First-principles data

aqueous equilibrium C10H14N2O8²⁻ ⇌ C10H13N2O8³⁻ + H⁺, ligand, in any protonation state: ethylenediaminetetraacetate / ωB97M-V/C-PCM//B3LYP-D4 with no outer waters and a literature proton hydration energy (remark: the same calculation in ωB97M-V/SMD missed its lab check) / pKa at 25 °C: 13.5
reaction [Zr(OH)3(H2O)3]⁺(aq) ⇌ [Zr(OH)4(H2O)2](aq) + H⁺(aq) / ωB97M-V/SMD//B3LYP-D4 with no outer waters and a literature proton hydration energy (remark: this method missed its lab check; the method's mean absolute error on like measurements is 4.1 log units) / pKa at 25 °C: 3.2 / standard Gibbs energy of reaction at 25 °C: 18.2 kJ/mol
the aqueous equilibrium [Hf(H3SiO4)(OH)3(H2O)2] ⇌ [Hf(H3SiO4)(OH)4(H2O)]⁻ + H⁺, ligand, in any protonation state: silicate / DLPNO-CCSD(T)/CBS//B3LYP-D4 plus ωB97M-V/SMD solvation with no outer waters and a literature proton hydration energy (remark: the same calculation in ωB97M-V/SMD missed its lab check; the method's mean absolute error on like measurements is 4.4 log units) / pKa at 25 °C: 7.9
formation of [Ge(H3SiO4)(OH)4]⁻ from [Ge(H3SiO4)(OH)3] and H2O in aqueous solution with release of H⁺, ligand, in any protonation state: silicate / PBE0-D3(BJ)/SMD//B3LYP-D4 with no outer waters and a literature proton hydration energy (remark: the same calculation in ωB97M-V/SMD missed its lab check; the method's mean absolute error on like measurements is 4.1 log units) / pKa at 25 °C: 9.9
[AsO2(OH)2]⁻ = [AsO3(OH)]²⁻ + H⁺ (aqueous) / ωB97M-V/C-PCM//B3LYP-D4 with no outer waters and a literature proton hydration energy (remark: the same calculation in ωB97M-V/SMD missed its lab check) / pKa at 25 °C: 16.5
the aqueous equilibrium [Cu(C2H4NO2)(H2O)] ⇌ [Cu(C2H4NO2)(OH)]⁻ + H⁺, ligand, in any protonation state: glycinate / LC-ωPBE-D3(BJ)/SMD//B3LYP-D4 with no outer waters and a literature proton hydration energy (remark: the same calculation in ωB97M-V/SMD missed its lab check; the method's mean absolute error on like measurements is 4.1 log units) / pKa at 25 °C: 12.2
[CrCl4(H2O)2]⁻ = [CrCl4(OH)(H2O)]²⁻ + H⁺ (aqueous) / ωB97M-V/C-PCM//B3LYP-D4 with no outer waters and a literature proton hydration energy (remark: the same calculation in ωB97M-V/SMD missed its lab check) / pKa at 25 °C: 6.9
aqueous-phase deprotonation step [Fe(C6H5O7)(H2O)3] → [Fe(C6H5O7)(OH)(H2O)2]⁻ + H⁺, ligand, in any protonation state: citrate / PBE0-D3(BJ)/SMD//B3LYP-D4 with no outer waters and a literature proton hydration energy (remark: the same calculation in ωB97M-V/SMD missed its lab check; the method's mean absolute error on like measurements is 4.1 log units) / pKa at 25 °C: 5.3